First-principles data

Calculations on the reaction MoOCl4 → MoOCl3* + Cl* on amorphous HfO2 with 6.7 OH per nm² (1.19 nm² cell, gas at 10 Pa) with transition-state theory on optB88-vdW//r²SCAN+rVV10 (remark: r2SCAN+rVV10 missed its lab check on sticking probabilities; a lower path may exist; a proton moves first, over the path's highest saddle; includes a rearrangement of the surface; one patch of a glass that a learned potential made; other bonds change too) yield a log10 of the net turnover frequency in s⁻¹ at 150 °C, neglecting competing reactions of 3.0, a log10 of the net turnover frequency in s⁻¹ at 250 °C, neglecting competing reactions of 2.5, a log10 of the net turnover frequency in s⁻¹ at 350 °C, neglecting competing reactions of 2.1 and a log10 of the net turnover frequency in s⁻¹ at 450 °C, neglecting competing reactions of 1.3.